Computed values

Crystal & System & Theory & Remark & ΔE_mix vs. isostructural 2D WMoO4 and 2D WMoS4 [meV atom⁻¹] \\
\hline
WMoS2O2 & sheet & TPSS & doubtful: it includes the strain energy of another functional's geometry & 43.49 \\